cryolite-type Na$_{3}$CuF$_{6}$ in P2$_{1}$/c, No. 14; r²SCAN+U; formation energy -2.5 eV/atom